Q: What does HSE06 hybrid DFT give for orthorhombic PbCa$_{2}$S$_{3}$ in Cmcm (carriers: both) (remark: or more)?
A: The maximum eigenvalue of the electron effective mass tensor at the HSE06 level is 50 mₑ and the largest eigenvalue of the HSE06 hole effective mass tensor is 50 mₑ.

Task: estimate the HSE06 hybrid DFT result for monoclinic GaZnCu$_{2}$Si$_{2}$P$_{3}$S$_{3}$ in P2 (remark: or more).
Answer: maximum eigenvalue of the electron effective mass tensor at the HSE06 level 50 mₑ